With r2SCAN meta-GGA, we obtain for a freestanding 2.94-nm-thick (11-20)-oriented thin film of TaN (tantalum(III) nitride) (space group P-6m2) (conduction along [0001] at 300 K, 20 atomic planes thick) (remark: not checked against measurements; magnetic here, unlike the bulk, perhaps spuriously) a ballistic conductance per width (Fermi level shifted by -0.2 eV) of 6.14 G₀/nm, a ballistic conductance per width (Fermi level shifted by -0.1 eV) of 6.19 G₀/nm, a ballistic conductance per width (Fermi level shifted by +0.1 eV) of 6.56 G₀/nm and a ballistic conductance per width (Fermi level shifted by +0.2 eV) of 5.76 G₀/nm. Calculations on a surface Ta atom (bonded to H and 10 Ta; level with the adsorbate-free surface's top heavy atom; one of 3 alike) beside reacted AsH3 (split into As (on Ta) and 3 × H (on Ta)) on bare Ta(110) (coverage 0.81 per nm²) with r2SCAN+rVV10 (remark: other products may be lower) yield a bond length Ta-H of 2.00 Å, a shortest bond length Ta-Ta of 2.76 Å and a longest bond length Ta-Ta of 3.31 Å. Calculations on an As dangling bond with one As, one Ga and one In back-bond near the Al2O3/As-terminated In0.5Ga0.5As(001) interface (1.4 Å into the In0.5Ga0.5As from interface 2, the lower As-terminated (001) face of In0.5Ga0.5As against Al2O3, total charge 0, reaction: As-H + H2O → As-OH + H2) with r2SCAN+rVV10 (remark: one path at one site in one model; an end point may not be fully relaxed; may include a change elsewhere in the stack; not checked against measurements) yield an energy of the final state relative to the neutral passivated site alone and H2O in the gas of 0.21 eV. Calculations on the gas-phase dissociative ionization e⁻ + MnCp(C2Me2)(CO) → MnCp(C2Me2)⁺ + CO + 2 e⁻ (C2Me2: 2-butyne) with ωB97M-V//ωB97X-D3(BJ) (remark: not checked against measurements; a ground state's spin is unsure) yield a thermochemical threshold energy at 0 K of 6.21 eV. With RPBE//rev-vdW-DF2, we obtain for the reaction Ti(N(CH3)2)2Cl2* → Ti(N(CH3)2)Cl2* + N(CH3)2* on Si-terminated C54-TiSi2(111) precovered with 8.8 Cl per nm² (lateral cell area: 1.36 nm²) (remark: the surface itself rearranges; counts from the reactant's rearranged layer; the top may be too high, as its layer is in a higher form than the reactant's; the search may have missed a lower arrangement of the layer; may include a further rebuilding of the surface; DFT didn't follow the whole path; it binds differently on the clean surface) an energy of the transition state less that on the clean surface, both relative to the gas of 6.48 eV. Calculations on the reaction CH3(g) + H* → CH4(g) (abstraction by a radical) at a surface N atom on hydrogen-terminated GaN(000-1) surface (H-covered to 0.75 monolayer, 1.05 nm² periodic surface cell) with transition-state theory on RPBE//r2SCAN+rVV10 (remark: r2SCAN+rVV10 missed its lab check on barriers) yield a log10 of the rate of crossing the barrier in s⁻¹ (from the gas at 1 Torr, per free site, 700 °C) of 1.6, a log10 of the rate of crossing the barrier in s⁻¹ (from the gas at 1 Torr, per free site, 900 °C) of 2.0 and a log10 of the rate of crossing the barrier in s⁻¹ (from the gas at 1 Torr, per free site, 1100 °C) of 2.4. Calculations on the reaction AlCl* → Al* + Cl* on Al/Cu-terminated θ-CuAl2(101) with harmonic transition-state theory on optB88-vdW//rev-vdW-DF2 (remark: the same calculation in rev-vdW-DF2 missed its lab check on barriers) yield a log10 of the forward rate constant in s⁻¹ (200 °C) of 7.9, a log10 of the forward rate constant in s⁻¹ (300 °C) of 8.7, a log10 of the forward rate constant in s⁻¹ (400 °C) of 9.2, a log10 of the backward rate constant in s⁻¹ (300 °C, per site at unit coverages) of 9.2 and a log10 of the reaction probability per collision from the gas (300 °C) of 0.0. Calculations on an O atom (bonded to 1 Ga and 3 Zn at 1.91 to 2.29 Å) in amorphous gallium zinc oxide with an atomic Ga:Zn ratio of 1:1 (defect-free, melt-quenched sample 3) with r2SCAN meta-GGA (remark: such values missed their lab check; a learned potential made the glass) yield a quadrupole coupling C_Q of ¹⁷O of 3.86 MHz and a field-gradient asymmetry η of 0.46. Calculations on the reactant adduct in the vapor-phase ligand-exchange step NbF5 + SiCl(CH3)3 → NbClF4 + SiF(CH3)3 (singlet spin state) with ωB97X-D3(BJ) yield an entropy at 298 K and 1 bar relative to the separated reactants of -146.0 J/(mol K) and a total Hirshfeld charge on the first reactant's atoms of -0.21 e. With r2SCAN+rVV10, we obtain for a gain peak (mostly the O-H stretch of OH bonded to Mo and two Zr) in the infrared difference spectrum (after less before, reacting groups only, field normal to the surface, 20 cm-1 line width) of the step O-H* + MoO2Cl2 → O-MoO2Cl* + HCl on hydroxylated monoclinic ZrO2(001), with 7.5 bridging OH per nm² (1.1 nm² cell) (remark: such values missed their lab check in r2SCAN+rVV10; the product may have lower forms) a harmonic wavenumber of 3755 cm-1. With r2SCAN+rVV10, we obtain for a loss peak (mostly the O-H stretch of hydrogen-bonded OH bonded to Ga and In; the lower in wavenumber of 2 such) in the infrared difference spectrum (after less before, reacting groups only, field normal to the surface, 20 cm-1 line width) of the step O-H* + O-SiH2(NEt2)* → (O)2SiH2* + HNEt2 (earlier: SiH2(NEt2)2 binds at O-H and loses NEt2 as HNEt2) on amorphous InGaZnO4 with 6.9 OH per nm² (1.2 nm² cell) (remark: such values missed their lab check in r2SCAN+rVV10; one small patch, and a learned potential made the glass; the product may have lower forms) a harmonic wavenumber of 3249 cm-1. With HSE06 on r2SCAN geometries, we obtain for a Zn atom (bonded to 4 O; 3.71 Å from the defect) at an O vacancy (charge +2; the missing O was bonded to 2 Ga and 2 Zn; nearest metals Ga at 2.1 Å, Zn at 2.2 Å, Zn at 2.5 Å, Ga at 2.6 Å and Ga at 3.4 Å) in amorphous In-Ga-Zn oxide (In:Ga:Zn = 1:2:1) (remark: such values missed their lab check; a learned potential made the glass; the sign means little, as η is near 1) a quadrupole coupling C_Q of ⁶⁷Zn of -16.9 MHz.